DFT results

Crystal; Symmetry; Functional; Mean electron mass [m_e]
MnZnGa4O8; F-43m; PBEsol; 0.21